According to r²SCAN, Th3N4 (R-3m) has a splitting of the top two valence bands of 0.52 eV.